Simulation summary

Pb4CdS2Se3 (space group R3m) | r2SCAN | hole conductivity effective mass (directional harmonic mean) 0.247 m₀
Hf2MnFe3 intermetallic (space group R-3m) | PET-OMat-S (machine-learned potential) | bulk modulus B0 128 GPa
Sb2Se2Te (space group R-3m), pressure: 2 GPa | optB88-vdW (remark: doubtful: the gap is so narrow that the bands may be crossed or inverted) | computed min. direct gap 0.102 eV
HfZrMo4O16 (space group C2) | GW (G0W0@r2SCAN) | computed min. direct gap 4.683 eV | median ħω of optical transitions 8.624 eV